Calculated properties

NiCdRbCsF$_{6}$ (F$\bar{4}$3m, no. 216)
functional: HSE06
remark: not the ground state
transverse sound velocity v$_{t}$ of the polycrystalline aggregate: 2.499 km/s
Debye temperature from elastic constants: 329.7 K

ordered Si$_{0.625}$Ge$_{0.375}$N$_{2}$ (P$\bar{1}$, no. 2)
functional: PET-OMat-S (machine-learned potential)
transverse sound velocity v$_{t}$ of the polycrystalline aggregate: 7.608 km/s
Debye temperature from elastic constants: 1242 K

PbTlBr$_{3}$ (Cmcm, no. 63)
functional: PBEsol
transverse sound velocity v$_{t}$ of the polycrystalline aggregate: 0.993 km/s
Debye temperature from elastic constants: 103.4 K

AcLi$_{3}$AsP (C2/m, no. 12)
functional: PET-OMat-S (machine-learned potential)
transverse sound velocity v$_{t}$ of the polycrystalline aggregate: 2.743 km/s
Debye temperature from elastic constants: 333.6 K

Sc$_{6}$As$_{2}$SeS$_{3}$ (C2, no. 5)
functional: PET-OMAD-S (machine-learned potential)
transverse sound velocity v$_{t}$ of the polycrystalline aggregate: 3.473 km/s
Debye temperature from elastic constants: 435.4 K

Pd2PtAl (P4/mmm)
functional: r²SCAN
transverse sound velocity v$_{t}$ of the polycrystalline aggregate: 2.330 km/s
Debye temperature from elastic constants: 319.2 K

CaSr$_{5}$SSe$_{3}$Te$_{2}$ (Cm, no. 8)
functional: SevenNet-0 (machine-learned potential)
transverse sound velocity v$_{t}$ of the polycrystalline aggregate: 2.134 km/s
Debye temperature from elastic constants: 222.2 K

Al$_{6}$SO$_{2}$Se$_{6}$ (Imm2, no. 44)
functional: MACE-MPA-0 (machine-learned potential)
transverse sound velocity v$_{t}$ of the polycrystalline aggregate: 2.618 km/s
Debye temperature from elastic constants: 298.6 K

Li$_{4}$Rb$_{3}$KTe$_{4}$ (I4mm, no. 107)
functional: PBEsol
transverse sound velocity v$_{t}$ of the polycrystalline aggregate: 1.749 km/s
Debye temperature from elastic constants: 184.6 K

Bi$_{4}$Mg$_{2}$CaSrCs$_{4}$ (I$\bar{4}$2m, no. 121)
functional: PET-MAD-S 1.6 (machine-learned potential)
transverse sound velocity v$_{t}$ of the polycrystalline aggregate: 1.438 km/s
Debye temperature from elastic constants: 134.9 K

Ir$_{2}$CoMn$_{3}$Si$_{6}$ (C2/m, no. 12)
functional: r²SCAN
transverse sound velocity v$_{t}$ of the polycrystalline aggregate: 3.095 km/s
Debye temperature from elastic constants: 460.4 K

Al$_{2}$Pd$_{6}$Pt$_{5}$Ni$_{3}$ (C2, no. 5)
functional: EAM (force field)
transverse sound velocity v$_{t}$ of the polycrystalline aggregate: 2.116 km/s
Debye temperature from elastic constants: 293.8 K

MnCuRbTeS (C222$_{1}$, no. 20)
functional: PET-OMat-S (machine-learned potential)
remark: not the ground state
transverse sound velocity v$_{t}$ of the polycrystalline aggregate: 1.349 km/s
Debye temperature from elastic constants: 151.5 K

SnAg$_{2}$MgTe$_{2}$Se$_{2}$ (Fmm2, no. 42)
functional: SevenNet-l3i5 (machine-learned potential)
transverse sound velocity v$_{t}$ of the polycrystalline aggregate: 1.471 km/s
Debye temperature from elastic constants: 156.6 K

AgCuRu$_{6}$Ti$_{8}$ (Fmm2, no. 42)
functional: PET-OMat-S (machine-learned potential)
transverse sound velocity v$_{t}$ of the polycrystalline aggregate: 3.003 km/s
Debye temperature from elastic constants: 406.8 K

MgSnPAs (Cc)
functional: PBEsol
transverse sound velocity v$_{t}$ of the polycrystalline aggregate: 2.443 km/s
Debye temperature from elastic constants: 274.2 K